First-principles data

[binary-encounter-Bethe (BEB) theory on G0W0 levels//ωB97X-D3(BJ)] gaseous V(OMe)3, name: trimethoxovanadium (remark: not checked against measurements): total EI cross section (50 eV) = 17.4 Å², total EI cross section (70 eV) = 18.8 Å², total EI cross section (100 eV) = 18.8 Å², total EI cross section (200 eV) = 15.6 Å², total EI cross section (500 eV) = 9.52 Å², total EI cross section (1000 eV) = 5.86 Å²
[binary-encounter-Bethe (BEB) theory on G0W0 levels//ωB97X-D3(BJ)] gaseous PhNMe2, name: N,N-dimethylaniline (remark: not checked against measurements): total EI cross section (50 eV) = 21.8 Å², total EI cross section (70 eV) = 22.9 Å², total EI cross section (100 eV) = 22.2 Å², total EI cross section (200 eV) = 17.4 Å², total EI cross section (500 eV) = 10.2 Å², total EI cross section (1000 eV) = 6.14 Å²
[binary-encounter-Bethe (BEB) theory on G0W0 levels//ωB97X-D3(BJ)] gaseous Zn(dmp)2, name: bis(3-dimethylaminopropyl)zinc (remark: not checked against measurements): total EI cross section (50 eV) = 34.7 Å², total EI cross section (70 eV) = 37.1 Å², total EI cross section (100 eV) = 36.5 Å², total EI cross section (200 eV) = 29.7 Å², total EI cross section (500 eV) = 18.0 Å², total EI cross section (1000 eV) = 11.1 Å²
[binary-encounter-Bethe (BEB) theory on G0W0 levels//ωB97X-D3(BJ)] gaseous ZnMe(Me-amd), name: (N,N'-dimethylacetamidinato)(methyl)zinc (remark: not checked against measurements): total EI cross section (50 eV) = 19.9 Å², total EI cross section (70 eV) = 21.4 Å², total EI cross section (100 eV) = 21.2 Å², total EI cross section (200 eV) = 17.6 Å², total EI cross section (500 eV) = 10.9 Å², total EI cross section (1000 eV) = 6.77 Å²
[binary-encounter-Bethe (BEB) theory on G0W0 levels//ωB97X-D3(BJ)] gaseous Mo(NtBu)2(NMe2), name: bis(tert-butylimido)(dimethylamido)molybdenum (remark: not checked against measurements): total EI cross section (50 eV) = 41.3 Å², total EI cross section (70 eV) = 43.4 Å², total EI cross section (100 eV) = 42.0 Å², total EI cross section (200 eV) = 33.1 Å², total EI cross section (500 eV) = 19.3 Å², total EI cross section (1000 eV) = 11.7 Å²
[binary-encounter-Bethe (BEB) theory on G0W0 levels//ωB97X-D3(BJ)] gaseous RuF, name: ruthenium monofluoride (remark: not checked against measurements): total EI cross section (50 eV) = 7.98 Å², total EI cross section (70 eV) = 8.47 Å², total EI cross section (100 eV) = 8.42 Å², total EI cross section (200 eV) = 7.05 Å², total EI cross section (500 eV) = 4.36 Å², total EI cross section (1000 eV) = 2.70 Å²
[binary-encounter-Bethe (BEB) theory on G0W0 levels//ωB97X-D3(BJ)] gaseous Ti(OEt)2, name: diethoxotitanium (remark: not checked against measurements): total EI cross section (50 eV) = 18.8 Å², total EI cross section (70 eV) = 20.1 Å², total EI cross section (100 eV) = 19.8 Å², total EI cross section (200 eV) = 16.0 Å², total EI cross section (500 eV) = 9.59 Å², total EI cross section (1000 eV) = 5.86 Å²
[binary-encounter-Bethe (BEB) theory on G0W0 levels//ωB97X-D3(BJ)] gaseous In(iPr)2, name: diisopropylindium (remark: not checked against measurements): total EI cross section (50 eV) = 22.7 Å², total EI cross section (70 eV) = 23.7 Å², total EI cross section (100 eV) = 22.8 Å², total EI cross section (200 eV) = 17.9 Å², total EI cross section (500 eV) = 10.5 Å², total EI cross section (1000 eV) = 6.41 Å²
[binary-encounter-Bethe (BEB) theory on G0W0 levels//ωB97X-D3(BJ)] gaseous IrMe3, name: trimethyliridium (remark: not checked against measurements): total EI cross section (50 eV) = 18.2 Å², total EI cross section (70 eV) = 18.7 Å², total EI cross section (100 eV) = 17.9 Å², total EI cross section (200 eV) = 14.0 Å², total EI cross section (500 eV) = 8.11 Å², total EI cross section (1000 eV) = 4.89 Å²
[binary-encounter-Bethe (BEB) theory on G0W0 levels//ωB97X-D3(BJ)] gaseous Cu(acac)(SMe2), name: (acetylacetonato)(dimethyl sulfide)copper (remark: not checked against measurements): total EI cross section (50 eV) = 28.0 Å², total EI cross section (70 eV) = 30.2 Å², total EI cross section (100 eV) = 30.1 Å², total EI cross section (200 eV) = 25.2 Å², total EI cross section (500 eV) = 15.7 Å², total EI cross section (1000 eV) = 9.79 Å²
[binary-encounter-Bethe (BEB) theory on G0W0 levels//ωB97X-D3(BJ)] gaseous Ir(MeCp)(C2H4)2, name: bis(ethylene)(methylcyclopentadienyl)iridium (remark: not checked against measurements): total EI cross section (50 eV) = 34.2 Å², total EI cross section (70 eV) = 35.5 Å², total EI cross section (100 eV) = 34.1 Å², total EI cross section (200 eV) = 26.6 Å², total EI cross section (500 eV) = 15.5 Å², total EI cross section (1000 eV) = 9.33 Å²
[binary-encounter-Bethe (BEB) theory on G0W0 levels//ωB97X-D3(BJ)] gaseous Al(tBu), name: (tert-butyl)aluminium (remark: not checked against measurements): total EI cross section (50 eV) = 15.7 Å², total EI cross section (70 eV) = 16.0 Å², total EI cross section (100 eV) = 15.1 Å², total EI cross section (200 eV) = 11.5 Å², total EI cross section (500 eV) = 6.51 Å², total EI cross section (1000 eV) = 3.89 Å²
[binary-encounter-Bethe (BEB) theory on G0W0 levels//ωB97X-D3(BJ)] gaseous YEt2(OH), name: diethyl(hydroxo)yttrium (remark: not checked against measurements): total EI cross section (50 eV) = 19.4 Å², total EI cross section (70 eV) = 20.2 Å², total EI cross section (100 eV) = 19.5 Å², total EI cross section (200 eV) = 15.3 Å², total EI cross section (500 eV) = 8.92 Å², total EI cross section (1000 eV) = 5.39 Å²
[binary-encounter-Bethe (BEB) theory on G0W0 levels//ωB97X-D3(BJ)] gaseous Ir(Me-amd)2, name: bis(N,N'-dimethylacetamidinato)iridium (remark: not checked against measurements): total EI cross section (50 eV) = 41.8 Å², total EI cross section (70 eV) = 43.4 Å², total EI cross section (100 eV) = 41.8 Å², total EI cross section (200 eV) = 32.9 Å², total EI cross section (500 eV) = 19.2 Å², total EI cross section (1000 eV) = 11.6 Å²
[binary-encounter-Bethe (BEB) theory on G0W0 levels//ωB97X-D3(BJ)] gaseous Ti(NMe2)3(SMe), name: tris(dimethylamido)(methanethiolato)titanium (remark: not checked against measurements): total EI cross section (50 eV) = 36.9 Å², total EI cross section (70 eV) = 38.5 Å², total EI cross section (100 eV) = 37.1 Å², total EI cross section (200 eV) = 29.1 Å², total EI cross section (500 eV) = 16.9 Å², total EI cross section (1000 eV) = 10.2 Å²
[binary-encounter-Bethe (BEB) theory on Hartree-Fock orbitals with an ωB97M-V threshold] gaseous Cu(OH)(iPr-amd), name: (N,N'-diisopropylacetamidinato)(hydroxo)copper (remark: not checked against measurements): total EI cross section (50 eV) = 25.0 Å², total EI cross section (70 eV) = 27.2 Å², total EI cross section (100 eV) = 27.2 Å², total EI cross section (200 eV) = 22.6 Å², total EI cross section (500 eV) = 13.8 Å², total EI cross section (1000 eV) = 8.57 Å²
[binary-encounter-Bethe (BEB) theory on Hartree-Fock orbitals with an ωB97M-V threshold] gaseous W(CO)5(SMe2), name: pentacarbonyl(dimethyl sulfide)tungsten (remark: not checked against measurements): total EI cross section (50 eV) = 24.6 Å², total EI cross section (70 eV) = 26.8 Å², total EI cross section (100 eV) = 26.7 Å², total EI cross section (200 eV) = 22.0 Å², total EI cross section (500 eV) = 13.4 Å², total EI cross section (1000 eV) = 8.21 Å²
[binary-encounter-Bethe (BEB) theory on G0W0 levels//ωB97X-D3(BJ)] gaseous Pt(CO)3(PMe3), name: tricarbonyl(trimethylphosphine)platinum (remark: not checked against measurements): total EI cross section (50 eV) = 27.5 Å², total EI cross section (70 eV) = 29.3 Å², total EI cross section (100 eV) = 28.8 Å², total EI cross section (200 eV) = 23.3 Å², total EI cross section (500 eV) = 13.9 Å², total EI cross section (1000 eV) = 8.49 Å²
[binary-encounter-Bethe (BEB) theory on G0W0 levels//ωB97X-D3(BJ)] gaseous InMe(acac), name: (acetylacetonato)(methyl)indium (remark: not checked against measurements): total EI cross section (50 eV) = 22.1 Å², total EI cross section (70 eV) = 23.6 Å², total EI cross section (100 eV) = 23.3 Å², total EI cross section (200 eV) = 19.0 Å², total EI cross section (500 eV) = 11.4 Å², total EI cross section (1000 eV) = 7.02 Å²
[binary-encounter-Bethe (BEB) theory on G0W0 levels//ωB97X-D3(BJ)] gaseous TiCl(NH2), name: amidochlorotitanium (remark: not checked against measurements): total EI cross section (50 eV) = 10.5 Å², total EI cross section (70 eV) = 10.9 Å², total EI cross section (100 eV) = 10.6 Å², total EI cross section (200 eV) = 8.36 Å², total EI cross section (500 eV) = 4.92 Å², total EI cross section (1000 eV) = 2.99 Å²
[binary-encounter-Bethe (BEB) theory on G0W0 levels//ωB97X-D3(BJ)] gaseous In(SiH3), name: (silyl)indium (remark: not checked against measurements): total EI cross section (50 eV) = 10.2 Å², total EI cross section (70 eV) = 10.1 Å², total EI cross section (100 eV) = 9.40 Å², total EI cross section (200 eV) = 7.15 Å², total EI cross section (500 eV) = 4.16 Å², total EI cross section (1000 eV) = 2.53 Å²
[binary-encounter-Bethe (BEB) theory on G0W0 levels//ωB97X-D3(BJ)] gaseous GaMe2(PH3), name: dimethyl(phosphine)gallium (remark: not checked against measurements): total EI cross section (50 eV) = 15.5 Å², total EI cross section (70 eV) = 15.8 Å², total EI cross section (100 eV) = 15.0 Å², total EI cross section (200 eV) = 11.7 Å², total EI cross section (500 eV) = 6.88 Å², total EI cross section (1000 eV) = 4.23 Å²
[binary-encounter-Bethe (BEB) theory on Hartree-Fock orbitals with an ωB97M-V threshold] gaseous As(NEtMe)2(OH), name: bis(ethylmethylamino)(hydroxy)arsine (remark: not checked against measurements): total EI cross section (50 eV) = 23.4 Å², total EI cross section (70 eV) = 25.1 Å², total EI cross section (100 eV) = 24.7 Å², total EI cross section (200 eV) = 19.8 Å², total EI cross section (500 eV) = 11.7 Å², total EI cross section (1000 eV) = 7.09 Å²
[binary-encounter-Bethe (BEB) theory on G0W0 levels//ωB97X-D3(BJ)] gaseous Rh(allyl)(CO)2, name: (allyl)dicarbonylrhodium (remark: not checked against measurements): total EI cross section (50 eV) = 19.4 Å², total EI cross section (70 eV) = 20.8 Å², total EI cross section (100 eV) = 20.5 Å², total EI cross section (200 eV) = 16.8 Å², total EI cross section (500 eV) = 10.1 Å², total EI cross section (1000 eV) = 6.22 Å²
[binary-encounter-Bethe (BEB) theory on G0W0 levels//ωB97X-D3(BJ)] gaseous LuO, name: lutetium monoxide (remark: not checked against measurements): total EI cross section (50 eV) = 6.94 Å², total EI cross section (70 eV) = 7.31 Å², total EI cross section (100 eV) = 7.28 Å², total EI cross section (200 eV) = 6.30 Å², total EI cross section (500 eV) = 4.32 Å², total EI cross section (1000 eV) = 2.95 Å²
[binary-encounter-Bethe (BEB) theory on G0W0 levels//ωB97X-D3(BJ)] gaseous SbO, name: antimony monoxide (remark: not checked against measurements): total EI cross section (50 eV) = 6.22 Å², total EI cross section (70 eV) = 6.38 Å², total EI cross section (100 eV) = 6.08 Å², total EI cross section (200 eV) = 4.71 Å², total EI cross section (500 eV) = 2.72 Å², total EI cross section (1000 eV) = 1.64 Å²
[binary-encounter-Bethe (BEB) theory on Hartree-Fock orbitals with an ωB97M-V threshold] gaseous Pt(CO)2(PMe3), name: dicarbonyl(trimethylphosphine)platinum (remark: not checked against measurements): total EI cross section (50 eV) = 21.3 Å², total EI cross section (70 eV) = 22.9 Å², total EI cross section (100 eV) = 22.6 Å², total EI cross section (200 eV) = 18.4 Å², total EI cross section (500 eV) = 11.0 Å², total EI cross section (1000 eV) = 6.72 Å²
[binary-encounter-Bethe (BEB) theory on G0W0 levels//ωB97X-D3(BJ)] gaseous Ir(NH3), name: ammineiridium (remark: not checked against measurements): total EI cross section (50 eV) = 14.3 Å², total EI cross section (70 eV) = 14.3 Å², total EI cross section (100 eV) = 13.4 Å², total EI cross section (200 eV) = 10.3 Å², total EI cross section (500 eV) = 5.97 Å², total EI cross section (1000 eV) = 3.59 Å²
[binary-encounter-Bethe (BEB) theory on Hartree-Fock orbitals with an ωB97M-V threshold] gaseous Ge(NH2)(dmamp), name: amido(1-dimethylamino-2-methyl-2-propoxo)germanium (remark: not checked against measurements): total EI cross section (50 eV) = 23.1 Å², total EI cross section (70 eV) = 24.7 Å², total EI cross section (100 eV) = 24.2 Å², total EI cross section (200 eV) = 19.4 Å², total EI cross section (500 eV) = 11.4 Å², total EI cross section (1000 eV) = 6.93 Å²
[binary-encounter-Bethe (BEB) theory on G0W0 levels//ωB97X-D3(BJ)] gaseous TiCl(NH3), name: amminechlorotitanium (remark: not checked against measurements; a ground state's spin is unsure): total EI cross section (50 eV) = 12.8 Å², total EI cross section (70 eV) = 13.0 Å², total EI cross section (100 eV) = 12.4 Å², total EI cross section (200 eV) = 9.65 Å², total EI cross section (500 eV) = 5.63 Å², total EI cross section (1000 eV) = 3.40 Å²
[binary-encounter-Bethe (BEB) theory on G0W0 levels//ωB97X-D3(BJ)] gaseous TaCl(OEt), name: chloro(ethoxo)tantalum (remark: not checked against measurements; a ground state's spin is unsure; spin-contaminated): total EI cross section (50 eV) = 16.3 Å², total EI cross section (70 eV) = 16.9 Å², total EI cross section (100 eV) = 16.2 Å², total EI cross section (200 eV) = 12.7 Å², total EI cross section (500 eV) = 7.37 Å², total EI cross section (1000 eV) = 4.46 Å²
[binary-encounter-Bethe (BEB) theory on Hartree-Fock orbitals with an ωB97M-V threshold] gaseous Fe(dmbd)(CO)3, name: tricarbonyl(2,3-dimethylbutadiene)iron (remark: not checked against measurements; its ionization threshold is unsure): total EI cross section (50 eV) = 21.2 Å², total EI cross section (70 eV) = 23.6 Å², total EI cross section (100 eV) = 23.9 Å², total EI cross section (200 eV) = 20.2 Å², total EI cross section (500 eV) = 12.5 Å², total EI cross section (1000 eV) = 7.79 Å²